{"formula": "5-fold site on the GaF3(01-12) surface", "case": "reaction Ga* + 3 F* + en(g) → Ga vacancy + GaF3(en)(g) (en = ethylenediamine) at a top Ga atom (originally bonded to 5 F), 2.01 nm² surface cell", "xc": "r2SCAN+rVV10", "remark": "not checked against measurements", "overall reaction energy per atom removed [eV]": 2.59}
{"formula": "β-ZrF4(100) with one added ZrF4 unit", "case": "reaction Zr* + 4 F* + Hacnac(g) → ZrF3(acnac)(g) + HF(g) (acnac = 4-iminopent-2-en-2-olate) at the added Zr atom (originally bonded to 6 F), 1.54 nm² surface cell", "xc": "HSE06-D3(BJ)//r2SCAN+rVV10", "remark": "r2SCAN+rVV10 missed its lab check on which materials etch", "overall reaction energy per atom removed [eV]": 1.46}